Simulation summary

monoclinic Ta2WTeS5 (space group Cm, #8) / rev-vdW-DF2 (remark: doubtful: the cell and its end members may not have kept one structure) / enthalpy of mixing ΔH_mix from the C2/m end members Ta2WTe6 and Ta2WS6: -3.662 meV atom⁻¹